tetragonal Al4AsInP4 (I-4, No. 82) | GGA-PBEsol (remark: doubtful) | electron band mass 0.33 m0
Re2S3Se (R3m) | vdW-DF3-opt2 (remark: doubtful: it relaxed to a cell whose proportions differ from the given one's by over 8%) | volume 18 Å³ per atom
Sc2MnCo3 (Cmmm), on the lattice of Sc2MnRh3 | GGA-PBEsol (remark: doubtful) | mean density of states in a window of roughly ±0.2 eV centred on E_F 0.666 states/eV per atom | degree of spin polarisation around E_F 22.38 %
C20H10N2 (P-1) | LDA | computed direct gap E_g,dir 0.882 eV
tetragonal CSi7 (I-42m, No. 121) | CHGNet 0.3.0 (machine-learned potential) (remark: without LO-TO splitting) | maximum zone-center phonon frequency (no LO-TO splitting) 553 cm⁻¹
orthorhombic Mn2PdPt (Pmmm, No. 47) | GGA-PBEsol (remark: not the ground state) | lowest zone-center optical phonon frequency (negative if imaginary) 111.8 cm⁻¹
cubic B3N4Sc (P-43m, No. 215), P-43m ordered phase | GGA-PBEsol | computed E_g 2.8 eV
CsUF6 (R-3) | PBEsol+U | largest single-site spin moment (m_max) 1.092 μ_B
rhombohedral CoO6PtSr3 (R-3c, No. 167) | EV93 | largest single-site spin moment (m_max) 2.540 μ_B
orthorhombic AsAu2Na (Cmcm, No. 63) | GGA-PBEsol | formation enthalpy -0.2 eV/atom
L21 AlCrNi2 | r²SCAN | lattice constant a 5.773 Å | D_calc 6.780 g/cm^3 | mean nearest-neighbour distance 2.500 Å
NbPdNi2Si4 (Pm) | LDA (VWN) | mean density of states in a window of roughly ±0.2 eV centred on E_F 0.358 states/eV per atom
orthorhombic As4Lu3Zr (Cmmm, No. 65) | PET-OMat-S (machine-learned potential) | Hill-averaged shear modulus G_H 56.62 GPa | VRH Young's modulus 140.1 GPa | Poisson's ratio (Hill) 0.237 | longitudinal sound speed in the polycrystalline material 4.388 km/s | transverse acoustic velocity v_T in polycrystalline form 2.577 km/s | Debye temperature from elastic constants 302.2 K
Ca2LaIr (Cmcm) | HSE06 | volume 32 Å³ per atom
Ni2Ag3 (I4/mmm) | MVS | net magnetization 0.3 μB per atom
hexagonal Ge2IrNi2Pd (P-6m2, No. 187) | GGA-PBEsol | formation enthalpy -0.2 eV/atom
trigonal Au2BiSn (P3m1, No. 156) | r²SCAN | formation enthalpy -0.1 eV/atom
orthorhombic selenious anhydride (SeO2) (P212121, No. 19), shear strain of +1.2% between the [100] and [001] directions | SCAN (remark: doubtful) | electron band mass 1.43 m0
tetragonal InNb3 (P4/mmm, No. 123) | GGA-PBEsol (remark: doubtful) | average v_F 3.230 10⁵ m/s
tetragonal Hf4N4Nb (I4/m, No. 87) | HSE06 | B_0 259 GPa
trigonal BiBr6CdCs (P312, No. 149) | GGA-PBEsol (remark: without LO-TO splitting) | maximum zone-center phonon frequency (no LO-TO splitting) 162 cm⁻¹
FeCo3Pt (P21/m) | HISS (remark: doubtful: the cells may be in different spin or electronic states, so their differences needn't come from the stated change) | mean density of states in a window of roughly ±0.2 eV centred on E_F 0.245 states/eV per atom | degree of spin polarisation around E_F -27.91 % | largest single-site spin moment (m_max) 3.330 μ_B
orthorhombic C3H3BrO2 (Cmc21, No. 36), at 3 gigapascals | vdW-DF-C09 (remark: doubtful) | electron band mass 3.11 m0
tetragonal Ag2Al8Ni3Rh3 (P4/mmm, No. 123) | r²SCAN | computed E_g 0.0 eV